Calculated properties

Compound & System & Method & Remark & A$_{iso}$(¹⁷⁷Hf) [MHz] & Dipolar ¹⁷⁷Hf hyperfine coupling constant T (A∥ = a$_{iso}$ + 2T) [MHz] \\
\hline
monoclinic HfO$_2$ & interstitial carbon, charge +1, spin 1/2, about C1 symmetry, nucleus: Hf with 7 O at 2.07 to 2.22 Å and 1 C at 2.39 Å, 2.39 Å from the atom with the most spin & DD-PBE0 on HSE06 geometries & the isotropic part lacks core polarization & -20.7 & 3.85 \\